According to LDA (VWN), ordered Ti4Zn0.5Cd0.5 (Cmmm) (remark: doubtful: it includes the strain energy of another functional's geometry) has a mixing enthalpy with respect to I4/mmm Ti4Zn and I4/mmm Ti4Cd of 13.90 meV/atom.